molybdenite (molybdenum disulfide) in P6_3/mmc, #194, H interstitial, 2H polytype, lattice fixed to experiment, defect charge 0, point group Cs; PBEsol; H–S bond length at the defect: 1.445 angstrom
2H-tungsten disulfide in P6_3/mmc, #194, H interstitial, 2H polytype, lattice fixed to experiment, defect charge 0, point group Cs; HSE06; H–S bond length at the defect: 1.411 angstrom